Compound; Space group; System; measured; Method; Calculated VBM–CBM gap [eV]
CoPdNi4; P3m1, no. 156; +2.4% [11-20] uniaxial strain, lateral dimensions fixed; -; LDA; 0.00
4H-carborundum; -; at 5 GPa; SiC (4H, P63mc) at ambient pressure: band gap 3.23 eV (indirect); TASK; 2.96
NaLiTa2S4; P-3m1, no. 164; -; -; r2SCAN; 0.81
cubic tin(IV) oxide; Pa-3, no. 205; sheared by +2.25% between the [110] and [001] axes; unstrained SnO2 (P42/mnm): band gap 3.5 eV (approximate); MS1; 1.48
Ba2AgP; R-3m, no. 166; -; -; HSE06; 1.28
LaCo2BGe; I4mm, no. 107; -; -; SOGGA; 0.00
CaCuTeF; P4/nmm, no. 129; -; -; r2SCANh; 2.80
LaScGeO5; C2/c, no. 15; -; -; B3PW91; 5.93
Ta2WSiC4; P3m1, no. 156; (0001) biaxial strain, ε = -0.8%; -; OFR2; 0.00
MgY3N; Pm-3m, no. 221; -; -; LDA; 0.00
TaWSe3Te; P3m1, no. 156; -; -; HSE06; 0.00
Y4SeO3F4; I4mm, no. 107; -; -; HSE06; 3.00
CsBrF2; R-3m, no. 166; (0001) biaxial strain, ε∥ = +1.5%, ε⊥ = 0; -; r2SCAN; 3.63
sodium cadmium orthophosphate; I-4, no. 82; (100) biaxial strain, ε = +3%; -; DD-RSH-CAM; 7.72
Hf2CuNi; Amm2, no. 38; lattice fixed to that of Hf2PtNi; -; HSE06; 0.00
Mg2SSe; I-42d; -; -; evGW0@PBEsol; 4.57
Ca4N2ClI; P-6m2, no. 187; -2% uniaxial deformation along [11-20]; -; evGW@r2SCAN; 4.12
Rh3Sn; I4/mmm; -; -; PBEsol; 0.00
K3Sr3P2Sb; P-62m; -; -; SCAN; 0.69
stannite Cu2ZnSiTe4; -; -; band gap 1.47 eV (stannite, 300 K, direct); HSE06; 1.12
YLuVAsO8; I-4m2, no. 119; -; -; HSE06; 5.05
V5RuGa2; P-4m2, no. 115; -; -; HSE06; 0.00
Cs2AgInCl6 double perovskite; Fm-3m; -; -; B1WC; 2.22
CrCu2ScN; P4/mmm, no. 123; -; -; PBEsol; 0.00